Simulation summary

| crystal | theory | remark | material density [g cm⁻³] | Young's modulus E [GPa] | mean number of nearest neighbours around a cation | mean nearest-neighbour bond distance [Å] | E_form [eV/atom] |
|---|---|---|---|---|---|---|---|
| melt-quenched amorphous La0.66Si0.15Hf0.13Ba0.06O1.61 | r2SCAN+rVV10 | a learned potential made the glass | 6.207 | 85.505 | 6.369 | 2.383 | -3.631 |